[GGA-PBE] TaVS5 in Pm: density = 4.187 g/cm³, mean distance to the nearest neighbour = 2.327 Å, lattice constant a = 4.633 Å, lattice constant b = 4.434 Å, lattice constant c = 7.611 Å, β of the conventional cell = 95.88 °
[r²SCAN] Ta2AlGe in Immm: density = 11.55 g/cm³, mean distance to the nearest neighbour = 2.692 Å, lattice constant a = 3.468 Å, lattice constant b = 4.589 Å, lattice constant c = 8.335 Å, mean distance from the Al site to its 4 nearest neighbours = 2.749 Å
[GGA-PBE] TiCo3 in I4/mmm: density = 7.900 g/cm³, mean distance to the nearest neighbour = 2.542 Å, lattice constant a = 3.595 Å, lattice constant c = 7.308 Å, mean distance from the Ti site to its 12 nearest neighbours = 2.556 Å
[GGA-PBE] Ga3LuO6 in Cm: density = 6.310 g/cm³, mean distance to the nearest neighbour = 1.898 Å, lattice constant a = 11.81 Å, lattice constant b = 3.256 Å, lattice constant c = 7.013 Å, β of the conventional cell = 110.4 °
[GGA-PBEsol] Ti3AlN in Pm-3m, +1% uniaxial strain along [110]: density = 4.484 g/cm³, mean distance to the nearest neighbour = 2.210 Å, shortest distance from Al to its first shell of neighbours = 2.882 Å, longest distance from Al to its first shell of neighbours = 2.918 Å, mean transverse strain = -0.381 %
[GGA-PBE] ordered In0.25Sc0.75N in Cmmm: density = 5.344 g/cm³, mean distance to the nearest neighbour = 2.253 Å, lattice constant a = 6.416 Å, lattice constant b = 9.163 Å, lattice constant c = 3.232 Å, mean distance from the In site to its 6 nearest neighbours = 2.330 Å
[GGA-PBE] rock-salt lanthanum monophosphide: density = 5.098 g/cm³, mean distance to the nearest neighbour = 3.025 Å, lattice constant a = 6.049 Å, mean distance from the La site to its 6 nearest neighbours = 3.025 Å [measured: density 5.22 g/cm³, a = 6.02 Å (cubic)]
[GGA-PBEsol] Cd2ZnTe3 in Cc: density = 5.837 g/cm³, mean distance to the nearest neighbour = 2.689 Å, lattice constant a = 7.764 Å, lattice constant b = 13.48 Å, lattice constant c = 7.751 Å, β of the conventional cell = 109.3 °